Simulation summary

Ba$_{4}$Ta$_{2}$O$_{9}$ [P6$_{3}$/m], point defect Na$_\text{Ba}$ (site 2 of 3), substituted fraction x = 1/8 by DFT (r2SCAN) -> substitution energy 3.88 eV
YAlO$_{3}$ [Pnma], point defect Ge$_\text{Al}$, substituted fraction x = 1/8 by hybrid DFT (HSE06) -> calculated widest gap near the Fermi level 4.293 eV, calculated gap between filled and empty levels 1.430 eV, net spin moment of the cell 1 μB, largest spin moment on one atom 0.391 μB
CaZn$_{2}$TeO$_{6}$ [R3], point defect F$_\text{O}$ (site 1 of 2), substituted fraction x = 1/24 by MS1 -> net spin moment of the cell 1 μB, largest spin moment on one atom 0.214 μB
NbFeIrAl (110) surface [F$\bar{4}$3m], 6.4-Å-thick slab by DFT (PBEsol) (remark: doubtful) -> work function 4.61 eV
MoSTe [P3m1], point defect I$_\text{S}$ (site 1 of 3), substituted fraction x = 1/12 by r2SCAN+D3(BJ)-ATM+SOC -> substitution energy 1.61 eV
Al$_{7}$P$_{5}$Sb$_{2}$ [Cm], point defect Ru$_\text{Al}$ (site 1 of 7), substituted fraction x = 1/21 by DFT (r2SCAN) (remark: doubtful: the moment doesn't fit the electron count, so bands are partly filled on this k-mesh) -> calculated gap between filled and empty levels 0.000 eV
YCd$_{2}$SbO$_{6}$ [R3], point defect Mo$_\text{Sb}$, substituted fraction x = 1/4 by r2SCAN+D3(BJ)-ATM -> substitution energy -0.57 eV
F6Na2Ru [P-31m], Cd-on-Na substitution, 1 in 6 by hybrid DFT (HSE06) -> density of states within about 0.4 eV of the Fermi level 0.155 states/eV per atom, spin polarisation near the Fermi level -100 %, net spin moment of the cell 5 μB, largest spin moment on one atom 1.160 μB
Pt3Se4Te2 [R3], As substituting for Te (site 2 of 2), 1 in 8 by r2SCAN+D3(BJ) -> substitution energy 0.09 eV
MgIn$_{6}$Sn$_{2}$ (0001) surface [P$\bar{3}$m1], 9.9-Å-thick slab by DFT (PBEsol) -> mean distance to the nearest neighbour 3.061 Å, distance between the film's outermost nuclei 7.845 Å, shortest distance between two atoms 3.047 Å
CdSn$_{2}$O$_{2}$Br$_{2}$ [C2/m], 2D form, 1-layer by r2SCAN-L -> electron affinity 3.23 eV
monoclinic Cu2HgSnSeS3 [Cm, monoclinic] by DFT (r2SCAN) -> volume 22.1 Å³/atom
SnGe8C [Cm], Al substituting for Ge (site 4 of 8), 1 in 24 by DFT (r2SCAN) -> density of states within about 0.4 eV of the Fermi level 0.115 states/eV per atom
RuB (10$\bar{1}$0) surface [P6$_{3}$/mmc], 12.3-Å-thick slab by vdW-DF-C09 (remark: doubtful: it includes the strain energy of another functional's geometry) -> surface energy 2.74 J/m2
Fe$_{3}$Co$_{7}$ [P$\bar{6}$m2] by hybrid DFT (HSE06) -> density of states within about 0.4 eV of the Fermi level 0.425 states/eV per atom, spin polarisation near the Fermi level -47.08 %, largest spin moment on one atom 3.234 μB
MnPd$_{3}$ [P6$_{3}$/mmc] by HSE12s -> density of states within about 0.4 eV of the Fermi level 0.465 states/eV per atom, spin polarisation near the Fermi level -51.52 %, largest spin moment on one atom 4.580 μB [expt.: MnPd3 (tetragonal, I4/mmm): ordered moment = 4.1 μB (for Mn, 77 K)]
As$_{2}$Se$_{5}$ [Fdd2], point defect Sb$_\text{Se}$ (next to 1 As and 1 Se), substituted fraction x = 1/20 by DFT (PBEsol) (remark: doubtful) -> calculated widest gap near the Fermi level 0.557 eV
Sc2PSe [Pmmn] by HSEsol -> calculated band gap 0.00 eV
La$_{4}$Ag$_{2}$O (100) surface [I4/mmm], 12.4-Å-thick slab by DFT (r2SCAN) -> surface energy 0.88 J/m2
Ti$_{2}$Ru$_{3}$Ga (10$\bar{1}$0) surface [P$\bar{3}$m1], 11.1-Å-thick slab by DFT (r2SCAN) -> work function 4.11 eV
Pd$_{11}$In$_{5}$ [P2/m], neutral point defect V$_\text{Pd}$ (site 6 of 7), 32-atom supercell by r2SCAN+SOC -> density of states within about 0.4 eV of the Fermi level 0.321 states/eV per atom
IrPt3Ni3 [R-3] by DFT (PBEsol) (remark: without LO-TO splitting) -> highest zone-center phonon 251 cm-1
AgCu$_{5}$Zn$_{4}$ (101) surface [P4/mmm], 8.6-Å-thick slab by hybrid DFT (HSE06) -> calculated band gap 0.00 eV
CoNiCuAl [F$\bar{4}$3m] by EAM (force field) -> volume 12.5 Å³/atom
Hf$_{2}$ZrS$_{4}$Se$_{2}$, neutral point defect V$_\text{S}$ (site 3 of 4) in a sheet, 27-atom supercell by DFT (r2SCAN) -> height between the outermost atoms 3.157 Å, mean outward shift of the defect site's first shell of neighbours 0.329 Å, largest shift of a host atom 0.338 Å
Cd$_{7}$HgSe$_{8}$ [P3m1], neutral point defect V$_\text{Cd}$ (site 3 of 7), 48-atom cell, chemical potentials of the pure elements by DFT (PBEsol) -> formation energy 3.16 eV
Ni$_{8}$Cu$_{3}$ [C2/m], neutral point defect Cu$_\text{Ni}$ (next to 2 Cu and 10 Ni), 33-atom supercell by DFT (r2SCAN) -> mean outward shift of the defect site's first shell of neighbours 0.013 Å, largest shift of a host atom 0.022 Å
GeSi2 [Pmna], (001) surface, 11.0 Å film, hydrogen-capped by LAK -> ionization potential 4.87 eV
InAl$_{2}$PSb$_{2}$ (11$\bar{2}$0) surface [P3m1], 10.7-Å-thick slab by DFT (r2SCAN) -> surface energy 0.45 J/m2
CsCl-type FeSi by LDA+SOC -> density of states within about 0.4 eV of the Fermi level 0.494 states/eV per atom
TaV$_{5}$C$_{6}$ (010) surface [C2/m], 8.9-Å-thick slab by MS1 -> density of states within about 0.2 eV of the Fermi level 0.441 states/eV per atom
V$_{5}$Ru$_{3}$ [Cmmm] by TPSS -> density of states within about 0.4 eV of the Fermi level 0.954 states/eV per atom